Computed values

## TlLaI, Sr_La in a sheet, 1-in-8 replacement
hybrid DFT (HSE06) results
remark: doubtful
work function φ: 4.42 eV

## Ti₂Nb₃TaC₆ (C2/m), (110) surface plane, 8.9 Å thick film
DFT (r2SCAN) results
work function φ: 3.58 eV

## AlPt₂Y₃Mg₃ (P6̄2m), (101̄0) surface plane, 6.4 Å thick film
r²SCAN+SOC results
work function φ: 3.04 eV

## NbNiCuAl (F-43m), (110) surface, 4.2 Å film
MGGAC results
work function φ: 4.50 eV